Calculated properties

Compound, Functional, Remark, Insulator density [g/cc], High-frequency dielectric constant of the insulator
Al2Ba2O5 deposited on 1L-MoS2, r²SCAN, a learned potential made the glass; this method failed its lab check, 4.263, 2.956